Computed values

vdW-DF2 gives tetragonal LuCu2O4 [I41/a] an average DOS within approximately ±0.4 eV of the Fermi level of 0.477 states/eV per atom and a largest local spin magnetic moment μ_spin of 0.000 μB.
vdW-DF3-opt1 gives hexagonal Sr2PdAl3 [P-6m2] an average DOS within approximately ±0.4 eV of the Fermi level of 0.625 states/eV per atom.
BEEF-vdW predicts that monoclinic HgPb2Sn3Te6 [C2/m] has an average DOS within approximately ±0.4 eV of the Fermi level of 0.317 states/eV per atom.
LDA predicts that monoclinic Ge4S7Te [Pm] (cell parameters taken from Hf4S7Te) has an average DOS within approximately ±0.4 eV of the Fermi level of 0.245 states/eV per atom.